Task: estimate the PET-MAD-S 1.6+D3(BJ) (machine-learned potential) result for NbMoReS6 (space group Cm).
Answer: formation energy from the elements -1.0 eV/atom

Task: estimate the WC result for phi-AgIn2 (remark: doubtful: it includes the strain energy of another functional's geometry).
Answer: formation energy from the elements 0.0 eV/atom

Q: What does SCAN give for a B_i^× center in AlB2-type NbB2 (24-atom cell, Nb-rich) (remark: doubtful: it includes the strain energy of another functional's geometry)?
A: The energy of formation is 7.2 eV.

Q: What does PBE+D3(BJ) give for the Al2O3(010) surface (space group Pnnm) (14.6 Å film)?
A: The ionization energy is 7.4 eV.

Q: What does PET-MAD-S 1.6 (machine-learned potential) give for Zn3CdTe4 (space group P-43m)?
A: The highest Gamma-point phonon wavenumber of the calculated cell is 174.4 1/cm and the mixing energy relative to CdTe and ZnTe in the F-43m structure is 10.36 meV/atom.

Q: What does PBE give for the (11-20) surface of CuPt-ordered Ga2PAs (space group R3m) (8.0 Å film)?
A: The ionization energy is 5.2 eV.

Q: What does SevenNet-0 (machine-learned potential) give for the Na2ZnGeO4(010) surface (space group C2221) (7.7 Å film)?
A: The γ_surf is 1.0 J/m2.

Task: estimate the PBE+D3 result for a free-standing 2D crystal of Ga2SeS.
Answer: E_vac − E_CBM 4.0 eV